Calculations on Ba3GeS2O3 (space group R3m) with r2SCAN+D3(BJ) (remark: doubtful: it includes the strain energy of another functional's geometry) yield an energy of mixing from Ba3GeO5 and Ba3GeS5 in the P-43m structure of 28.14 meV/atom.